First-principles data

## HfO$_{2}$:Sn (6.25 cat%) in the monoclinic P21/c phase, clamped to the polar phase's (111) plane at -2% biaxial strain, in its own lowest orientation, one quasi-random Hf30Sn2O64 cell
r2SCAN+rVV10 results
remark: the monoclinic phase is strongly distorted
mean Bader charge on Sn atoms: 2.61 e
mean Bader charge on Hf atoms: 2.73 e
mean Bader charge on O atoms: -1.36 e

## non-polar orthorhombic (Pbcn) HfO2 with Sn on 6.25% of the cation sites and uncompensated vacancies on 3.12% of the O sites, stress-free, one quasi-random Hf30Sn2O62 cell
r2SCAN+rVV10 results
mean Bader charge on Sn atoms: 1.46 e
mean Bader charge on Hf atoms: 2.73 e
mean Bader charge on O atoms: -1.37 e